Calculated properties

Na₆CdTe₄ (P6₃mc)
functional: r²SCAN+rVV10
formation energy: -1.00 eV/atom

YGaI (P-3m1)
functional: r²SCAN+rVV10
formation energy: -1.23 eV/atom

TiReTc (P-3m1)
functional: DFT-PBEsol
formation energy: -0.39 eV/atom

UNbVO8 (P-1)
functional: r²SCAN+rVV10
formation energy: -2.87 eV/atom

Na₃TbTl₄ (I-4m2)
functional: DFT (r2SCAN)
formation energy: -0.27 eV/atom

Bi₂MgI₂ (P-3m1)
functional: r²SCAN+rVV10
formation energy: -0.69 eV/atom

SrGeTeS (Pmn21)
functional: DFT (r2SCAN)
formation energy: -1.17 eV/atom

ZrNiH₄ (I4₁/a)
functional: r²SCAN+rVV10
formation energy: -0.25 eV/atom

KLi₂Hg₃ (P6/mmm)
functional: DFT (r2SCAN)
formation energy: -0.27 eV/atom

Mg₂B₂O (R-3m)
functional: DFT (r2SCAN)
formation energy: -1.22 eV/atom

ordered ScMg₁.₅Cd₁.₅ (P-4m2)
functional: DFT (r2SCAN)
formation energy: -0.22 eV/atom

Na2AgSb (R3m)
functional: r²SCAN+rVV10
formation energy: -0.37 eV/atom

Ti₃TaC₄ (Pm-3m)
functional: DFT (r2SCAN)
formation energy: -0.96 eV/atom

TaVH₄ (P4/mmm)
functional: DFT (r2SCAN)
formation energy: -0.20 eV/atom

ScZn2 (P63/mmc)
functional: DFT (r2SCAN)
formation energy: -0.39 eV/atom

NbPt₂ (Immm)
functional: DFT (r2SCAN)
formation energy: -0.77 eV/atom